First-principles data

formula; space group; theory; electronic density of states at the Fermi level N(E_F) [per eV per atom]
Na2I3Br6; C2/c, monoclinic; r²SCAN+rVV10; 0.33
Ti6InC; R-3; r2SCAN; 0.70
TaNiTe2; Pmna, orthorhombic; r²SCAN+rVV10; 0.41
Y2AgAu2; P4/mbm; r2SCAN; 0.70
rock-salt ScSb; Fm-3m; r²SCAN+rVV10; 0.15
Sc2AgZn3; Pmm2, orthorhombic; r2SCAN; 0.58
TiNiRuGa; F-43m, cubic; r2SCAN; 0.52
Ca6AlSb2; P-62m, hexagonal; r²SCAN+rVV10; 0.34
CaY2Si6; P6/mmm, hexagonal; r2SCAN; 0.49
ScZrRuRh; P4mm, tetragonal; r2SCAN; 0.31
SrMgAu; P4/nmm; r2SCAN; 0.65
ScHfGa3; Cmcm; r2SCAN; 0.40
Ba2Au5Ga2; P4/mmm; r2SCAN; 0.33
VCu5Au6; Immm, orthorhombic; r2SCAN; 0.34
TaVW; Imma; r2SCAN; 0.44
IrPt2Zn8; Immm, orthorhombic; r2SCAN; 0.30
Ca2RhIr3Sn4; P-4m2; r2SCAN; 0.46
NiPt5Zn6; P2/m, monoclinic; r2SCAN; 0.23
Sc6Zn5In; Immm, orthorhombic; r2SCAN; 0.74
Ba5Pt2Au; Cmcm, orthorhombic; r2SCAN; 0.41
FePt6Zn5; Immm, orthorhombic; r2SCAN; 0.26
Ra2SrOsO6; I4/m; r2SCAN; 0.55
Ca3Ni2Al7; R-3m, rhombohedral; r2SCAN; 0.49
CaYNi; C2/m, monoclinic; r2SCAN; 0.79